the reaction TiCl4* + AlCl2* → AlCl3* + TiCl3* on Al-terminated γ-TiAl(110) was studied in harmonic transition-state theory on optB88-vdW//rev-vdW-DF2 (remark: the same calculation in rev-vdW-DF2 missed its lab check on barriers), where its 200 °C forward rate constant per site at unit coverages, log10(k/s⁻¹) equals 8.5, its 300 °C forward rate constant per site at unit coverages, log10(k/s⁻¹) equals 9.2, its 400 °C forward rate constant per site at unit coverages, log10(k/s⁻¹) equals 9.7 and its 300 °C reverse rate constant per site at unit coverages, log10(k/s⁻¹) equals 11.3.

Within harmonic transition-state theory on optB88-vdW//rev-vdW-DF2, CH3O(ads) → CH3(ads) + O(ads) on the Ru(0001) surface (remark: the same calculation in rev-vdW-DF2 missed its lab check on barriers) is found to have a lg(k_fwd/s⁻¹) at 200 °C of 0.4, a lg(k_fwd/s⁻¹) at 300 °C of 2.6, a lg(k_fwd/s⁻¹) at 400 °C of 4.2 and a 300 °C reverse rate constant per site at unit coverages, log10(k/s⁻¹) of -5.7.

Within harmonic transition-state theory on rev-vdW-DF2, the reaction NH* + O* → OH* + N* on N/Ti-terminated TiN(100) (remark: this method missed its lab check on barriers) is found to have a 200 °C forward rate constant per site at unit coverages, log10(k/s⁻¹) of 0.7, a 300 °C forward rate constant per site at unit coverages, log10(k/s⁻¹) of 2.7, a 400 °C forward rate constant per site at unit coverages, log10(k/s⁻¹) of 4.0 and a 300 °C reverse rate constant per site at unit coverages, log10(k/s⁻¹) of 10.6.

Within harmonic transition-state theory on rev-vdW-DF2, the reaction Cu(hfac)(vtms)* + O* → Cu(CF3C(O)CC(CF3)O)(vtms)* + OH* on Cu(111) (hfac: hexafluoroacetylacetonate, vtms: vinyltrimethylsilane, SiC5H12) (remark: this method missed its lab check on barriers) is found to have a 200 °C forward rate constant per site at unit coverages, log10(k/s⁻¹) of -1.0, a 300 °C forward rate constant per site at unit coverages, log10(k/s⁻¹) of 1.4, a 400 °C forward rate constant per site at unit coverages, log10(k/s⁻¹) of 3.0 and a 300 °C reverse rate constant per site at unit coverages, log10(k/s⁻¹) of 0.4.

CHNH2* → NH2* + CH* on Co/Si-terminated CoSi2(110) was studied in harmonic transition-state theory on r2SCAN+rVV10//rev-vdW-DF2 (remark: the same calculation in rev-vdW-DF2 missed its lab check on barriers), where its lg(k_fwd/s⁻¹) at 200 °C equals 0.4, its lg(k_fwd/s⁻¹) at 300 °C equals 2.7, its lg(k_fwd/s⁻¹) at 400 °C equals 4.3 and its 300 °C reverse rate constant per site at unit coverages, log10(k/s⁻¹) equals -6.5.

Within harmonic transition-state theory on RPBE//rev-vdW-DF2, the reaction Cu(iPr-amd)* → Cu* + iPr-amd* on Al-terminated θ-CuAl2(001) (iPr-amd: N,N'-diisopropylacetamidinate) (remark: the saddle has no imaginary mode on a rigid slab) is found to have a lg(k_fwd/s⁻¹) at 200 °C of 4.2, a lg(k_fwd/s⁻¹) at 300 °C of 5.7, a lg(k_fwd/s⁻¹) at 400 °C of 6.7 and a base-10 logarithm of the reactive sticking coefficient at 300 °C of 0.0.

CHNH2* dissociation into NH2* and CH* on Rh(111) was studied in harmonic transition-state theory on optB88-vdW//rev-vdW-DF2 (remark: the same calculation in rev-vdW-DF2 missed its lab check on barriers), where its lg(k_fwd/s⁻¹) at 200 °C equals 3.7, its lg(k_fwd/s⁻¹) at 300 °C equals 5.4, its lg(k_fwd/s⁻¹) at 400 °C equals 6.7 and its 300 °C reverse rate constant per site at unit coverages, log10(k/s⁻¹) equals 1.1.

dissociation of adsorbed SiHF into SiF* and H* on Si-terminated TaSi2(10-12) was studied in harmonic transition-state theory on optB88-vdW//rev-vdW-DF2 (remark: the same calculation in rev-vdW-DF2 missed its lab check on barriers; the surface itself rearranges), where its lg(k_fwd/s⁻¹) at 200 °C equals 11.2, its lg(k_fwd/s⁻¹) at 300 °C equals 11.5 and its lg(k_fwd/s⁻¹) at 400 °C equals 11.8.

the reaction MoO(OH)Br2* + H* → MoOBr2* + H2O* on the Mo(321) surface was studied in harmonic transition-state theory on rev-vdW-DF2 (remark: this method missed its lab check on barriers; only an estimate, as no saddle converged; further bonds break past the saddle), where its 200 °C forward rate constant per site at unit coverages, log10(k/s⁻¹) equals -0.2, its 300 °C forward rate constant per site at unit coverages, log10(k/s⁻¹) equals 2.4 and its 400 °C forward rate constant per site at unit coverages, log10(k/s⁻¹) equals 4.2.

Within harmonic transition-state theory on RPBE//rev-vdW-DF2, the reaction Ir(EtCp)(CO)2* + O* → Ir(CO)2* + cyclo[C(CH2CH3)(O)CHCHCHCH]* on Ir(111) (remark: the saddle is only one stage's, and another may be higher; a lower path, on which other bonds change too, may exist; a much lower path may exist; DFT didn't follow the whole path) is found to have a 200 °C forward rate constant per site at unit coverages, log10(k/s⁻¹) of -2.3, a 300 °C forward rate constant per site at unit coverages, log10(k/s⁻¹) of 0.5, a 400 °C forward rate constant per site at unit coverages, log10(k/s⁻¹) of 2.4 and a 300 °C reverse rate constant per site at unit coverages, log10(k/s⁻¹) of -2.2.

SiH* decomposition to H* and Si* over the silicon-terminated (111) facet of C54 TiSi2 was studied in harmonic transition-state theory on r2SCAN+rVV10//rev-vdW-DF2 (remark: the same calculation in rev-vdW-DF2 missed its lab check on barriers), where its lg(k_fwd/s⁻¹) at 200 °C equals 9.5, its lg(k_fwd/s⁻¹) at 300 °C equals 10.1 and its lg(k_fwd/s⁻¹) at 400 °C equals 10.6.

Within harmonic transition-state theory on rev-vdW-DF2, the reaction Ni(iPr-amd)* → Ni(CH3CH(CH3)NC(CH2)NCH(CH3)CH3)* + H* on Ni/Si-terminated NiSi(111) (iPr-amd: N,N'-diisopropylacetamidinate) (remark: this method missed its lab check on barriers) is found to have a lg(k_fwd/s⁻¹) at 200 °C of -2.4, a lg(k_fwd/s⁻¹) at 300 °C of 0.1, a lg(k_fwd/s⁻¹) at 400 °C of 1.9 and a 300 °C reverse rate constant per site at unit coverages, log10(k/s⁻¹) of 0.6.

Ir(CH2CHCH)(CO)3* → Ir(CO)3* + CH2CHCH* on Al/Ir-terminated IrAl(110) was studied in harmonic transition-state theory on optB88-vdW//rev-vdW-DF2 (remark: the same calculation in rev-vdW-DF2 missed its lab check on barriers), where its lg(k_fwd/s⁻¹) at 200 °C equals 8.4, its lg(k_fwd/s⁻¹) at 300 °C equals 8.9, its lg(k_fwd/s⁻¹) at 400 °C equals 9.4 and its 300 °C reverse rate constant per site at unit coverages, log10(k/s⁻¹) equals 5.4.

Within harmonic transition-state theory on RPBE//rev-vdW-DF2, Al(CH3CH(CH2)CH3)(CH2CHCH2)* → Al(CH2CHCH2)* + CH3CH(CH2)CH3* on CoAl(110) (mixed Al/Co termination) is found to have a lg(k_fwd/s⁻¹) at 200 °C of -3.1, a lg(k_fwd/s⁻¹) at 300 °C of -0.5, a lg(k_fwd/s⁻¹) at 400 °C of 1.3 and a 300 °C reverse rate constant per site at unit coverages, log10(k/s⁻¹) of 3.8.

Within harmonic transition-state theory on rev-vdW-DF2, the conversion of cyclo[C(CH2CH3)(SiCl2)CHCHCHCH]* to cyclo[C(CH2CH3)(SiCl)CHCHCHCH]* + Cl* over IrSi(011) (Si-terminated, axes chosen so that b < a < c) (remark: this method missed its lab check on barriers) is found to have a lg(k_fwd/s⁻¹) at 200 °C of 8.8, a lg(k_fwd/s⁻¹) at 300 °C of 9.6, a lg(k_fwd/s⁻¹) at 400 °C of 10.1 and a 300 °C reverse rate constant per site at unit coverages, log10(k/s⁻¹) of 8.6.

Within harmonic transition-state theory on optB88-vdW//rev-vdW-DF2, the reaction Mo(Cp)* → Mo* + (Cp)* on Si-terminated hexagonal MoSi2(10-11) (remark: the same calculation in rev-vdW-DF2 missed its lab check on barriers; only an estimate, as no saddle converged) is found to have a lg(k_fwd/s⁻¹) at 200 °C of -13.2, a lg(k_fwd/s⁻¹) at 300 °C of -8.6, a lg(k_fwd/s⁻¹) at 400 °C of -5.4 and a 300 °C reverse rate constant per site at unit coverages, log10(k/s⁻¹) of 9.0.

the reaction CCN* → CN* + C* on Al-terminated Al3Ti(110) was studied in harmonic transition-state theory on RPBE//rev-vdW-DF2 (remark: a much lower path may exist), where its lg(k_fwd/s⁻¹) at 200 °C equals -8.7, its lg(k_fwd/s⁻¹) at 300 °C equals -4.8, its lg(k_fwd/s⁻¹) at 400 °C equals -2.2 and its 300 °C reverse rate constant per site at unit coverages, log10(k/s⁻¹) equals 6.8.

Al(CH3CH(CH2)CH3)Cl* decomposition to AlCl* and CH3CH(CH2)CH3* on the Al termination of Al3Ta(110) was studied in harmonic transition-state theory on optB88-vdW//rev-vdW-DF2 (remark: the same calculation in rev-vdW-DF2 missed its lab check on barriers; no saddle, and the path may rise further), where its lg(k_fwd/s⁻¹) at 200 °C equals 5.9, its lg(k_fwd/s⁻¹) at 300 °C equals 7.0, its lg(k_fwd/s⁻¹) at 400 °C equals 7.8 and its 300 °C reverse rate constant per site at unit coverages, log10(k/s⁻¹) equals 12.4.

the surface step CH2CCCCH2(ads) → CH2CC(ads) + CH2C(ads) on CsCl-structured RuSi(110) with mixed Ru/Si termination was studied in harmonic transition-state theory on optB88-vdW//rev-vdW-DF2 (remark: the same calculation in rev-vdW-DF2 missed its lab check on barriers), where its lg(k_fwd/s⁻¹) at 200 °C equals 6.0, its lg(k_fwd/s⁻¹) at 300 °C equals 7.4, its lg(k_fwd/s⁻¹) at 400 °C equals 8.3, its 300 °C reverse rate constant per site at unit coverages, log10(k/s⁻¹) equals 4.1 and its base-10 logarithm of the reactive sticking coefficient at 300 °C equals 0.0.

Within harmonic transition-state theory on r2SCAN+rVV10//rev-vdW-DF2, the bond-breaking step that turns adsorbed AlBrCl into adsorbed AlBr plus chlorine adatom on Al/Sc-terminated Al3Sc(111) (remark: the same calculation in rev-vdW-DF2 missed its lab check on barriers) is found to have a lg(k_fwd/s⁻¹) at 200 °C of 10.3, a lg(k_fwd/s⁻¹) at 300 °C of 10.7, a lg(k_fwd/s⁻¹) at 400 °C of 11.0 and a 300 °C reverse rate constant per site at unit coverages, log10(k/s⁻¹) of 9.6.

Within harmonic transition-state theory on RPBE//rev-vdW-DF2, the dissociation of adsorbed MoO(OH)Cl2 into adsorbed MoOCl2 and OH on the Si-terminated Mo3Si(110) surface is found to have a lg(k_fwd/s⁻¹) at 200 °C of 9.8, a lg(k_fwd/s⁻¹) at 300 °C of 10.4, a lg(k_fwd/s⁻¹) at 400 °C of 10.8 and a 300 °C reverse rate constant per site at unit coverages, log10(k/s⁻¹) of 7.2.

Mo(NH)F4(ad) → Mo(NH)F3(ad) + F(ad) on β-Mo2N(001) (Mo/N-terminated) was studied in harmonic transition-state theory on r2SCAN+rVV10//rev-vdW-DF2 (remark: the same calculation in rev-vdW-DF2 missed its lab check on barriers), where its lg(k_fwd/s⁻¹) at 200 °C equals 6.0, its lg(k_fwd/s⁻¹) at 300 °C equals 7.3, its lg(k_fwd/s⁻¹) at 400 °C equals 8.2 and its 300 °C reverse rate constant per site at unit coverages, log10(k/s⁻¹) equals 3.3.

Within harmonic transition-state theory on optB88-vdW//rev-vdW-DF2, W(OH)* dissociation to W* + OH* over the Si-terminated tetragonal WSi2(112) slab (remark: the same calculation in rev-vdW-DF2 missed its lab check on barriers) is found to have a lg(k_fwd/s⁻¹) at 200 °C of -6.0, a lg(k_fwd/s⁻¹) at 300 °C of -2.8, a lg(k_fwd/s⁻¹) at 400 °C of -0.6 and a 300 °C reverse rate constant per site at unit coverages, log10(k/s⁻¹) of 3.0.

C2H5(ads) → CH3CH(ads) + H(ads) on the Ni(111) surface was studied in harmonic transition-state theory on optB88-vdW//rev-vdW-DF2 (remark: the same calculation in rev-vdW-DF2 missed its lab check on barriers), where its lg(k_fwd/s⁻¹) at 200 °C equals 9.2, its lg(k_fwd/s⁻¹) at 300 °C equals 9.9, its lg(k_fwd/s⁻¹) at 400 °C equals 10.4 and its 300 °C reverse rate constant per site at unit coverages, log10(k/s⁻¹) equals 7.2.